{"compound": "Ge2O7SrTi", "space_group": "C2, monoclinic", "method": "r2SCAN meta-GGA", "electron effective mass [electron masses]": 7.80}
{"compound": "Ga2GeO4", "space_group": "Ama2, orthorhombic", "method": "r2SCAN meta-GGA", "electron effective mass [electron masses]": 1.40}